Computed values

Task: estimate the r²SCAN+rVV10 result for a loss peak (mostly the scissor of NH2 bonded to Si) in the infrared difference spectrum (after less before, reacting groups only, field normal to the surface, 20 cm-1 line width) of the step N-H* + MoO2Cl2 → N-MoO2Cl* + HCl on (NH2 + H)/Si(100)-(2×1) with one pair on every dimer and all pairs oriented alike along the row (cell area 1.2 nm²) (remark: not checked against measurements; this method's intensities are noisy on Si and Ge, and weak ones by twofold or more; the product may have lower forms).
Answer: infrared intensity lost (per cell, as that of one line of the same height) 20 km/mol

Q: What does r²SCAN+rVV10 give for a loss peak (mostly the O-H stretch of weakly hydrogen-bonded OH bonded to Si; the lower in wavenumber of 2 such) in the infrared difference spectrum (after less before, reacting groups only, field normal to the surface, 20 cm-1 line width) of the step O-MoCl4* + H2O → O-MoCl3(OH)* + HCl (earlier: MoCl5 binds at O-H and loses Cl as HCl) on low-cristobalite SiO2(101) (single-silanol coverage: 4.9 nm⁻²) (cell area 1.6 nm²) (remark: not checked against measurements; the product may have lower forms)?
A: The infrared intensity lost (per cell, as that of one line of the same height) is 100 km/mol.

Q: What does r²SCAN+rVV10 give for a loss peak (mostly the Si-H stretch of SiH2 bonded to two Ge) in the infrared difference spectrum (after less before, reacting groups only, field normal to the surface, 20 cm-1 line width) of the step Cl* + H* → HCl(g) (with both atoms from the first of two neighbouring top atoms that aren't dimerised (SiH-Cl and SiH-H); each site atom also has an outer H) on otherwise H-covered Ge(001)-2×1, with its top layer of Si (2.6 nm² cell) (remark: not checked against measurements; this method's intensities are noisy on Si and Ge, and weak ones by twofold or more; the product may have lower forms)?
A: The infrared intensity lost (per cell, as that of one line of the same height) is 4.4 km/mol.

Task: estimate the r²SCAN+rVV10 result for a loss peak (mostly the antisymmetric N-H stretch of weakly hydrogen-bonded NH2 bonded to Si) in the infrared difference spectrum (after less before, reacting groups only, field normal to the surface, 20 cm-1 line width) of the step N-H* + SiMe3Cl → N-SiMe3* + HCl on β-phase Si3N4 (0001) surface with areal densities of 6.0 NH2/nm² and 6.0 NH/nm² (cell area 1.5 nm²) (remark: not checked against measurements; the product may have lower forms).
Answer: infrared intensity lost (per cell, as that of one line of the same height) 6.3 km/mol

Task: estimate the r²SCAN+rVV10 result for a loss peak (mostly the O-H stretch of OH bonded to two Al; the higher in wavenumber of 2 such) in the infrared difference spectrum (after less before, reacting groups only, field normal to the surface, 20 cm-1 line width) of the step O-H* + HfCl4 → O-HfCl3* + HCl on hydroxyl-terminated α-Al2O3(0001) (15.3 μ-OH/nm²) (cell area 1.4 nm²) (remark: not checked against measurements; the product may have lower forms).
Answer: infrared intensity lost (per cell, as that of one line of the same height) 25 km/mol

Task: estimate the r²SCAN+rVV10 result for a loss peak (mostly the antisymmetric N-H stretch of weakly hydrogen-bonded NH2 bonded to Al) in the infrared difference spectrum (after less before, reacting groups only, field normal to the surface, 20 cm-1 line width) of the step N-H* + HfCl4 → N-HfCl3* + HCl on AlN(10-10) with NH2 and H coadsorbed one per site on all first-layer Al and N atoms respectively (cell area 0.9 nm²) (remark: not checked against measurements; noisy force constants; the product may have lower forms).
Answer: infrared intensity lost (per cell, as that of one line of the same height) 1.2 km/mol

Q: What does r²SCAN+rVV10 give for a loss peak (mostly the Ge-H stretch of GeH bonded to three Si) in the infrared difference spectrum (after less before, reacting groups only, field normal to the surface, 20 cm-1 line width) of the step Si-H* + MoO2Cl2 → Si-MoO2Cl* + HCl on Si0.5Ge0.5(100)-(2×1), with one H on each dimer atom (1.2 nm² cell) (remark: not checked against measurements; this method's intensities are noisy on Si and Ge, and weak ones by twofold or more; one random arrangement of the alloy; the product may have lower forms)?
A: The infrared intensity lost (per cell, as that of one line of the same height) is 50 km/mol.

Task: estimate the r²SCAN+rVV10 result for a loss peak (mostly the O-H stretch of hydrogen-bonded OH bonded to two Hf) in the infrared difference spectrum (after less before, reacting groups only, field normal to the surface, 20 cm-1 line width) of the step OH* + EtSH → SEt* + H2O on hydroxylated monoclinic HfO2(-111) with terminal and bridging OH densities of 2.3 and 2.3 nm⁻² respectively (cell area 1.3 nm²) (remark: not checked against measurements; the product may have lower forms).
Answer: infrared intensity lost (per cell, as that of one line of the same height) 71 km/mol

Q: What does r²SCAN+rVV10 give for a loss peak (mostly the O-H stretch of OH bonded to two Zr; the higher in wavenumber of 2 such) in the infrared difference spectrum (after less before, reacting groups only, field normal to the surface, 20 cm-1 line width) of the step O-H* + MoO2Cl2 → O-MoO2Cl* + HCl on hydroxylated (-111) surface of monoclinic ZrO2 with 4.5 bridging OH groups per nm² (cell area 1.3 nm²) (remark: not checked against measurements; the product may have lower forms)?
A: The infrared intensity lost (per cell, as that of one line of the same height) is 18 km/mol.